Computed values

gas-phase formation of GeCl3OCH2CH3 and HCl from GeCl4 and CH3CH2OH by protonolysis by ωB97X-D3(BJ) => newly formed Ge–O bond distance in product 1 1.74 Å, Ge–O Mayer bond order in the first product (new bond) 1.12, Ge Hirshfeld charge (first product) 0.48 e, d(H–Cl) of the new bond in the second product 1.28 Å, H-Cl Mayer BO (bond formed, product 2) 0.99
first intermediate in the aqueous cleavage of the Ge-O bond of Ge(GeH3)2(OH)-OGeH3 (a cluster model of germanium's native oxide) by H3PO4, 3 further explicit waters, etchant at 1 mol/L, associative path; at this point: adduct by B3LYP-D4/C-PCM => germanium–oxygen separation along the bond to the leaving group 1.830 Å
intermediate of the aqueous Ge(OH)3-OGe(OH)3 + OH⁻ reaction (Ge–O cleavage, GeO2 cluster model), 2 further explicit waters, etchant at 1 mol/L, associative path; at this point: adduct by B3LYP-D4/C-PCM => germanium–oxygen separation along the bond to the leaving group 1.920 Å